First-principles data

With r2SCAN+rVV10, we obtain for Sr6Sb2N in P21/c an occupation n_5s per Sb atom of 1.8, an occupied Sb 5s band centre relative to E_F of -9.91 eV, an occupation n_5p per Sb atom of 4.9, an occupied Sb 5p band centre relative to E_F of -3.12 eV, an occupation n_2p per N atom of 4.9 and an occupied N 2p band centre relative to E_F of -3.23 eV.
With r2SCAN, we obtain for SrZn₄Sn₃ in #123 an occupation n_3d per Zn atom of 10, an occupied Zn 3d band centre relative to E_F of -7.74 eV, an occupation n_5s per Sn atom of 1.7, an occupied Sn 5s band centre relative to E_F of -7.80 eV, an occupation n_5p per Sn atom of 3.8 and an occupied Sn 5p band centre relative to E_F of -2.95 eV.
With r2SCAN, we obtain for Ac2ScInS6 in P21/c an occupation n_3d per Sc atom of 1.6, an occupation n_5s per In atom of 0.8, a VBM-referenced center of mass of the occupied In 5s partial DOS of -6.32 eV, an occupation n_5p per In atom of 1.5, an occupation n_6d per Ac atom of 1.7 and an occupation n_5f per Ac atom of 0.5.
Calculations on FeNiSb₆ in #12 with r2SCAN yield an occupation n_5p per Sb atom of 3.3 and an occupied Sb 5p band centre relative to E_F of -3.12 eV.